DFT results

| Crystal | Case | Functional | Remark | Shortest W–Si bond length between adsorbate and surface [Å] | Shortest adsorbate-surface W-W bond length [Å] | Shortest O–Si bond length between adsorbate and surface [Å] | Longest W–O bond in the adsorbed species [Å] |
|---|---|---|---|---|---|---|---|
| WO₂ on the Si-precovered (16.9 atoms nm⁻²), Si-terminated tetragonal WSi₂(112) surface | slab cell with a surface area of 1.24 nm² | rev-vdW-DF2 | the surface itself rearranges; an adsorbed state may be short-lived; the layer has a lower arrangement that the search missed | 2.45 | 3.38 | 1.63 | 2.33 |